First-principles data

Calculations on VFeCoSn in F-43m, No. 216 with DFT-r2SCAN yield a V-3d N(E_F) per eV per V atom of 0.57, a Fe-3d N(E_F) per eV per Fe atom of 0.62, a Co-3d N(E_F) per eV per Co atom of 0.47, a Sn-5s N(E_F) per eV per Sn atom of 0.005 and a Sn-5p N(E_F) per eV per Sn atom of 0.082.
With DFT-r2SCAN, we obtain for Cu2NiSe2 in Ibam a Cu-3d N(E_F) per eV per Cu atom of 0.38, a Ni-3d N(E_F) per eV per Ni atom of 1.04 and a Se-4p N(E_F) per eV per Se atom of 0.73.
Calculations on Cr₂NiRu in I4/mmm, No. 139 with DFT-r2SCAN yield a Cr-3d N(E_F) per eV per Cr atom of 1.05, a Ni-3d N(E_F) per eV per Ni atom of 0.53 and a Ru-4d N(E_F) per eV per Ru atom of 0.83.
Calculations on Ba6Mg5In in Immm with DFT-r2SCAN yield a Ba-5d N(E_F) per eV per Ba atom of 0.91, an In-5s N(E_F) per eV per In atom of 0.032 and an In-5p N(E_F) per eV per In atom of 1.09.
Calculations on Hf6ZnAl in P4/mmm with DFT-r2SCAN yield a Hf-5d N(E_F) per eV per Hf atom of 0.97, a Zn-3d N(E_F) per eV per Zn atom of 0.016 and an Al-3p N(E_F) per eV per Al atom of 0.19.
With DFT-r2SCAN, we obtain for HfNb₃S₆ in P6₃22, No. 182 a Hf-5d N(E_F) per eV per Hf atom of 1.88, a Nb-4d N(E_F) per eV per Nb atom of 0.40 and a S-3p N(E_F) per eV per S atom of 0.049.
Calculations on Na₅Co₂S₅ in I4mm, No. 107 with DFT-r2SCAN yield a Co-3d N(E_F) per eV per Co atom of 0.75 and a S-3p N(E_F) per eV per S atom of 0.15.
Calculations on Ti3N in R-3c with DFT-r2SCAN yield a Ti-3d N(E_F) per eV per Ti atom of 0.89 and a N-2p N(E_F) per eV per N atom of 0.094.
Calculations on CaTiPd₂ in P4/mmm, No. 123 with DFT-r2SCAN yield a Ca-3d N(E_F) per eV per Ca atom of 0.43, a Ti-3d N(E_F) per eV per Ti atom of 1.42 and a Pd-4d N(E_F) per eV per Pd atom of 0.19.
With r²SCAN+rVV10, we obtain for NaReBr6 in C2/m a Re-5d N(E_F) per eV per Re atom of 1.58 and a Br-4p N(E_F) per eV per Br atom of 0.35.
With DFT-r2SCAN, we obtain for Pd₃PtBi₄ in Cm, No. 8 a Pd-4d N(E_F) per eV per Pd atom of 0.24, a Pt-5d N(E_F) per eV per Pt atom of 0.30, a Bi-6s N(E_F) per eV per Bi atom of 0.051 and a Bi-6p N(E_F) per eV per Bi atom of 0.45.
Calculations on MoRhIr2 in Amm2 with DFT-r2SCAN yield a Mo-4d N(E_F) per eV per Mo atom of 0.68, a Rh-4d N(E_F) per eV per Rh atom of 0.67 and an Ir-5d N(E_F) per eV per Ir atom of 0.50.
With DFT-r2SCAN, we obtain for Nb₂IrGa₃ in P6₃/mmc, No. 194 a Nb-4d N(E_F) per eV per Nb atom of 0.72, an Ir-5d N(E_F) per eV per Ir atom of 0.55, a Ga-4s N(E_F) per eV per Ga atom of 0.008 and a Ga-4p N(E_F) per eV per Ga atom of 0.10.
With DFT-r2SCAN, we obtain for SrCu₂In₄ in Pnma, No. 62 a Sr-4d N(E_F) per eV per Sr atom of 0.33, a Cu-3d N(E_F) per eV per Cu atom of 0.073, an In-5s N(E_F) per eV per In atom of 0.076 and an In-5p N(E_F) per eV per In atom of 0.31.
Calculations on TiCoRhIr in Pmmm, No. 47 with DFT-r2SCAN yield a Ti-3d N(E_F) per eV per Ti atom of 0.41, a Co-3d N(E_F) per eV per Co atom of 0.73, a Rh-4d N(E_F) per eV per Rh atom of 0.47 and an Ir-5d N(E_F) per eV per Ir atom of 0.61.
With DFT-r2SCAN, we obtain for FeCu₂ in I4/mmm, No. 139 a Fe-3d N(E_F) per eV per Fe atom of 0.75 and a Cu-3d N(E_F) per eV per Cu atom of 0.13.